Relaxed structures from a DFT study of SiH3SiH2 adsorbed on Si-terminated CoSi2(111) precovered with 6.3 CH2CHCH2 per nm²

They can include metastable forms and reference structures, such as a clean host or a free molecule. Learned potentials proposed many of the starting structures, and made any amorphous part.

A slab (C21Co36H40Si74), relaxed in rev-vdW-DF2 with the first 54 atoms held:
171
Lattice="11.3475 0 0 -5.6737 9.8272 0 0 0 30" pbc="T T F"
Si 0 2.184 6
Si 3.783 2.184 6
Si 7.565 2.184 6
Si -1.891 5.46 6
Si 1.891 5.46 6
Si 5.674 5.46 6
Si -3.782 8.735 6
Si 0 8.735 6
Si 3.783 8.735 6
Co 1.891 1.092 6.772
Co 5.674 1.092 6.772
Co 9.456 1.092 6.772
Co 0 4.368 6.772
Co 3.783 4.368 6.772
Co 7.565 4.368 6.772
Co -1.891 7.643 6.772
Co 1.891 7.643 6.772
Co 5.674 7.643 6.772
Si 0 0 7.544
Si 3.783 0 7.544
Si 7.565 0 7.544
Si -1.891 3.276 7.544
Si 1.891 3.276 7.544
Si 5.674 3.276 7.544
Si -3.783 6.552 7.544
Si 0 6.552 7.544
Si 3.783 6.552 7.544
Si 1.891 1.092 9.088
Si 5.674 1.092 9.088
Si 9.456 1.092 9.088
Si 0 4.368 9.088
Si 3.783 4.368 9.088
Si 7.565 4.368 9.088
Si -1.891 7.643 9.088
Si 1.891 7.643 9.088
Si 5.674 7.643 9.088
Co 0 0 9.861
Co 3.783 0 9.861
Co 7.565 0 9.861
Co -1.891 3.276 9.861
Co 1.891 3.276 9.861
Co 5.674 3.276 9.861
Co -3.783 6.552 9.861
Co 0 6.552 9.861
Co 3.783 6.552 9.861
Si 0 2.184 10.633
Si 3.783 2.184 10.633
Si 7.565 2.184 10.633
Si -1.891 5.46 10.633
Si 1.891 5.46 10.633
Si 5.674 5.46 10.633
Si -3.782 8.735 10.633
Si 0 8.735 10.633
Si 3.783 8.735 10.633
Si -1.891 3.288 12.138
Si 1.903 3.29 12.127
Si 5.696 3.32 12.14
Si 11.341 0.004 12.168
Si -3.77 6.598 12.161
Si -0.015 6.605 12.18
Si 3.801 6.609 12.163
Si -1.85 9.813 12.166
Si 1.885 9.778 12.158
Co 7.57 2.193 12.91
Co -1.932 5.474 12.926
Co 1.902 5.503 12.887
Co 0.008 2.246 13.001
Co 3.806 2.248 12.982
Co 5.707 5.533 13.028
Co -3.746 8.785 13.052
Co 0.027 8.721 13.18
Co 3.732 8.749 13.152
Si 1.903 1.146 13.521
Si 5.695 1.125 13.514
Si 9.458 1.138 13.52
Si 0.002 4.442 13.492
Si 3.78 4.44 13.493
Si 7.56 4.32 13.649
Si 5.682 7.7 13.602
Si -1.896 7.582 13.744
Si 1.887 7.531 13.831
Si 3.822 1.573 15.227
Si -1.983 4.933 15.24
Si 1.933 5.016 15.208
Si 0.051 1.62 15.302
Si 7.643 1.735 15.273
Si 5.681 4.881 15.281
Si -3.807 8.169 15.35
Si -0.015 8.148 15.447
Si 3.703 8.137 15.473
Co 5.781 0.504 15.65
Co 9.488 0.513 15.64
Co -0.021 3.828 15.616
Co 3.772 3.772 15.598
Co 1.939 0.51 15.652
Co 5.621 7.055 15.742
Co 7.543 3.842 16.02
Co -1.948 7.091 16.088
Co 1.859 7.062 16.343
Si 5.619 2.627 16.497
Si -0.046 5.849 16.499
Si 1.935 2.746 16.566
Si 5.695 9.261 16.64
Si 9.586 2.671 16.72
Si 7.463 6.066 16.72
Si -1.852 9.365 16.728
Si 3.876 5.826 16.842
Si 1.946 9.441 16.785
H 2.345 7.321 17.733
C 6.775 4.053 18.067
Si -1.692 6.594 18.233
H 3.797 1.268 18.339
C 5.579 3.143 18.287
H 0.555 2.453 18.414
C 1.487 3.041 18.416
H 1.138 4.089 18.436
C 6.861 5.519 18.444
Si 0.745 6.981 18.419
C 4.121 0.224 18.511
H 9.035 0.525 18.5
H 7.609 3.543 18.504
H 4.607 3.598 18.478
C -5.41 9.657 18.498
H 1.281 0.246 18.564
H 5.211 0.292 18.637
H 5.907 6.018 18.592
H -0.388 0.696 18.693
C 9.449 2.77 18.699
H -2.206 3.822 18.668
H 0.28 8.348 18.744
C 2.578 9.604 18.651
H -1.79 5.225 18.772
H 3.136 8.675 18.839
H 8.553 2.183 18.921
H 2.774 5.142 18.856
C 3.686 5.76 18.856
H 5.771 2.378 19.05
H 3.347 6.782 19.069
H 7.467 5.688 19.347
H 5.227 7.711 19.312
H -2.001 7.425 19.427
C 5.728 8.642 19.576
C 2.196 2.692 19.672
H 1.202 6.335 19.68
H -3.141 9.045 19.704
H 2.59 1.685 19.765
C -2.18 9.555 19.774
C 7.477 0.133 19.867
H 6.962 1.101 19.863
C -1.006 2.756 19.891
H -0.345 3.62 19.984
H 5.008 4.425 20.1
C 4.463 5.366 20.082
C 2.259 3.45 20.773
H 1.856 4.464 20.821
C 6.123 8.816 20.842
H 9.638 1.032 20.943
C -1.059 1.906 20.925
C 1.77 9.238 20.993
C -1.679 9.757 20.999
H 2.275 8.273 21.065
H 4.935 0.458 21.159
C 4.418 6.064 21.223
H -4.723 9.732 21.162
H 3.878 7.008 21.312
H 5.955 8.049 21.598
H 2.73 3.07 21.682
H -0.426 2.073 21.799
H -2.206 9.4 21.887
H 1.239 9.577 21.882
H 4.924 5.7 22.119
